Simulation summary

Within PBEsol, CaCu2SiS2Se2 in Fmm2 (remark: doubtful: it relaxed to a cell whose proportions differ from the given one's by over 8%) is found to have a n_avg (long-wavelength limit, mean over directions) of 2.763.
Within PBEsol, ordered In0.5Ga0.5F3 in R-3 is found to have a n_avg (long-wavelength limit, mean over directions) of 1.534 and a double refraction (n_e − n_o) of 0.012.
Within PBEsol, Al2B4N5P in R3 is found to have a n_avg (long-wavelength limit, mean over directions) of 2.409.
Within PBEsol, ZnMoO4 in P21/c is found to have a n_avg (long-wavelength limit, mean over directions) of 1.556.
ordered LiMg0.5Zn0.5N in R3m was studied in PBEsol, where its n_avg (long-wavelength limit, mean over directions) equals 2.435.
GaAl6As5P2 in R3m was studied in PBEsol, where its n_avg (long-wavelength limit, mean over directions) equals 3.097.
Al2STe2 in Imm2 was studied in PBEsol, where its n_avg (long-wavelength limit, mean over directions) equals 2.661.
Within PBEsol, ordered GaP0.8Sb0.2 in I-4 is found to have a n_avg (long-wavelength limit, mean over directions) of 3.480.
LaBiO2Cl2 in P4mm was studied in PBEsol, where its n_avg (long-wavelength limit, mean over directions) equals 2.328 and its double refraction (n_e − n_o) equals -0.124.
ordered Sc0.8In0.2N in I4/m was studied in PBEsol, where its n_avg (long-wavelength limit, mean over directions) equals 3.168.
Within LDA, MgZrIrIn in F-43m is found to have a n_avg (long-wavelength limit, mean over directions) of 4.482 and a double refraction (n_e − n_o) of 0.000.
MgCd4S5 in I-4 was studied in PBEsol, where its n_avg (long-wavelength limit, mean over directions) equals 2.398.
Within LDA, YIn3N4 in P-43m (remark: doubtful) is found to have a n_avg (long-wavelength limit, mean over directions) of 2.878.
Within PBEsol, AgAlSiS4 in I-4 is found to have a n_avg (long-wavelength limit, mean over directions) of 2.470 and a double refraction (n_e − n_o) of -0.067.
Within PBEsol, K2ZnO2 in I4/mmm is found to have a n_avg (long-wavelength limit, mean over directions) of 1.714 and a double refraction (n_e − n_o) of 0.120.
LiBTiO4 in I-4 was studied in PBEsol, where its n_avg (long-wavelength limit, mean over directions) equals 1.895 and its double refraction (n_e − n_o) equals -0.022.